Calculated properties

At the transition-state theory on PBEsol with r²SCAN+rVV10's prefactor level, an O monomer on Cu(100) (remark: the same calculation in r2SCAN+rVV10 missed its lab check on barriers) shows a rate per path of hopping in the easiest direction (25 °C) of 0.040 s⁻¹, a rate per path of hopping in the easiest direction (100 °C) of 28 s⁻¹, a rate per path of hopping in the easiest direction (250 °C) of 48000 s⁻¹ and a rate per path of hopping in the easiest direction (400 °C) of 3e+06 s⁻¹.